First-principles data

The Va<sub>Au</sub>[0] defect (site 1 of 2) in ordered Zr<sub>1.5</sub>Ti<sub>1.5</sub>Au [Pmm2] (32-atom host supercell) was studied in r2SCAN, where its mean outward relaxation of the nearest neighbours around the defect equals 0.040 Å and its displacement d<sub>max</sub> of the most displaced host atom equals 0.132 Å.
Within r2SCAN, the Va<sub>Fe</sub>[0] defect (site 1 of 3) in MnFe<sub>4</sub>Pt<sub>3</sub>Ni<sub>4</sub> [Pmmm] (48-atom host supercell) is found to have a mean outward relaxation of the nearest neighbours around the defect of -0.018 Å and a displacement d<sub>max</sub> of the most displaced host atom of 0.147 Å.
Within r2SCAN, the Va<sub>Au</sub>[0] defect in Ca<sub>3</sub>LaAu<sub>4</sub> [Im-3m] (32-atom host supercell) is found to have a mean outward relaxation of the nearest neighbours around the defect of 0.022 Å and a displacement d<sub>max</sub> of the most displaced host atom of 0.049 Å.
A neutral Zr vacancy in ZrGe [Cmcm] (24-atom cell) was studied in r2SCAN, where its mean outward relaxation of the nearest neighbours around the defect equals -0.099 Å and its displacement d<sub>max</sub> of the most displaced host atom equals 0.209 Å.
Within r2SCAN, the Va<sub>Pt</sub>[0] defect in LaPtBi [P6<sub>3</sub>mc] (54-atom host supercell) is found to have a mean outward relaxation of the nearest neighbours around the defect of -0.094 Å and a displacement d<sub>max</sub> of the most displaced host atom of 0.439 Å.
The Va<sub>P</sub>[0] defect (3-fold site) in CaP<sub>4</sub> [P2<sub>1</sub>/c] (30-atom host supercell) was studied in HSE06, where its mean outward relaxation of the nearest neighbours around the defect equals -0.202 Å and its displacement d<sub>max</sub> of the most displaced host atom equals 0.799 Å.
Within r2SCAN, a neutral Pt vacancy in IrPt2Zn [Cmmm] (32-atom cell) is found to have a mean outward relaxation of the nearest neighbours around the defect of -0.059 Å and a displacement d<sub>max</sub> of the most displaced host atom of 0.091 Å.
Within r2SCAN, the Va<sub>Mg</sub>[0] defect (14-fold site) in Mg<sub>8</sub>LaAg<sub>4</sub> [I4/mmm] (52-atom host supercell) is found to have a mean outward relaxation of the nearest neighbours around the defect of -0.005 Å and a displacement d<sub>max</sub> of the most displaced host atom of 0.132 Å.
Within r2SCAN, the Va<sub>O</sub>[0] defect (next to 1 Nb and 1 Ta) in Sr<sub>2</sub>TaNbO<sub>6</sub> [P4/mmm] (30-atom host supercell) is found to have a mean outward relaxation of the nearest neighbours around the defect of -0.095 Å and a displacement d<sub>max</sub> of the most displaced host atom of 0.158 Å.
Within PBEsol, the Va<sub>Co</sub>[0] defect (site 1 of 5) in IrCo<sub>14</sub>Ni [P4/mmm] (32-atom host supercell) is found to have a mean outward relaxation of the nearest neighbours around the defect of -0.030 Å and a displacement d<sub>max</sub> of the most displaced host atom of 0.040 Å.
Within r2SCAN, the Va<sub>In</sub>[0] defect (site 2 of 3) in PdIn<sub>6</sub> [P4/mmm] (28-atom host supercell) is found to have a mean outward relaxation of the nearest neighbours around the defect of -0.112 Å and a displacement d<sub>max</sub> of the most displaced host atom of 0.254 Å.
A neutral Zr vacancy (site 3 of 8) in Zr8C3N5 [Cm] (48-atom cell) was studied in r2SCAN, where its mean outward relaxation of the nearest neighbours around the defect equals 0.123 Å and its displacement d<sub>max</sub> of the most displaced host atom equals 0.138 Å.
Within r2SCAN, the Ti<sub>Ga</sub>[0] defect in MgTi<sub>2</sub>FeIr<sub>2</sub>Ga<sub>2</sub> [P-4m2] (32-atom host supercell) is found to have a mean outward relaxation of the nearest neighbours around the defect of -0.001 Å and a displacement d<sub>max</sub> of the most displaced host atom of 0.097 Å.
The Va<sub>Se</sub>[0] defect (site 2 of 2) in Y<sub>8</sub>PSe<sub>4</sub>S<sub>3</sub> [R-3m] (32-atom host supercell) was studied in r2SCAN, where its mean outward relaxation of the nearest neighbours around the defect equals -0.040 Å and its displacement d<sub>max</sub> of the most displaced host atom equals 0.059 Å.
Within r2SCAN, a neutral Pd vacancy (4-fold site) in MgLa2Pd3As4 [P-4m2] (40-atom cell) is found to have a mean outward relaxation of the nearest neighbours around the defect of -0.014 Å and a displacement d<sub>max</sub> of the most displaced host atom of 0.020 Å.
The Va<sub>Sr</sub>[0] defect (12-fold site) in BaSr<sub>2</sub>Zn [P4mm] (32-atom host supercell) was studied in r2SCAN, where its mean outward relaxation of the nearest neighbours around the defect equals -0.082 Å and its displacement d<sub>max</sub> of the most displaced host atom equals 0.388 Å.
The Hf<sub>Zr</sub>[0] defect in Hf<sub>2</sub>TiZrO<sub>8</sub> [I-4] (48-atom host supercell) was studied in r2SCAN, where its mean outward relaxation of the nearest neighbours around the defect equals -0.011 Å and its displacement d<sub>max</sub> of the most displaced host atom equals 0.011 Å.
Within r2SCAN+D3(BJ), a neutral H vacancy in BaP2O4H4 [Ccce] (44-atom cell) is found to have a mean outward relaxation of the nearest neighbours around the defect of -0.083 Å and a displacement d<sub>max</sub> of the most displaced host atom of 0.163 Å.
The Bi<sub>Ca</sub>[0] defect in ordered Sr<sub>0.5</sub>Ca<sub>0.5</sub>Bi<sub>3</sub> [P4/mmm] (32-atom host supercell) was studied in r2SCAN, where its mean outward relaxation of the nearest neighbours around the defect equals 0.009 Å and its displacement d<sub>max</sub> of the most displaced host atom equals 0.210 Å.
Within r2SCAN, the Va<sub>Rh</sub>[0] defect (site 3 of 5) in ScZr<sub>3</sub>Rh<sub>12</sub> [P4/mmm] (32-atom host supercell) is found to have a mean outward relaxation of the nearest neighbours around the defect of -0.024 Å and a displacement d<sub>max</sub> of the most displaced host atom of 0.042 Å.
Within HSE06, the Si<sub>C</sub>[0] defect (next to 2 C) in SiC [Amm2] (48-atom host supercell) (remark: doubtful: a label or description may not fit the structure that was computed) is found to have a mean outward relaxation of the nearest neighbours around the defect of 0.262 Å.
A neutral O vacancy (site 3 of 4) in La5Sn2O12 [C2/m] (38-atom cell) was studied in PBEsol, where its mean outward relaxation of the nearest neighbours around the defect equals 0.246 Å and its displacement d<sub>max</sub> of the most displaced host atom equals 0.367 Å.
The Va<sub>Cl</sub>[0] defect (site 2 of 3) in AgCl [R3m] (24-atom host supercell) was studied in r2SCAN, where its mean outward relaxation of the nearest neighbours around the defect equals -0.773 Å and its displacement d<sub>max</sub> of the most displaced host atom equals 1.123 Å.
A neutral Ta-on-Nb antisite in Ti2Ta5Nb [I4/mmm] (32-atom cell) was studied in r2SCAN, where its mean outward relaxation of the nearest neighbours around the defect equals 0.015 Å and its displacement d<sub>max</sub> of the most displaced host atom equals 0.032 Å.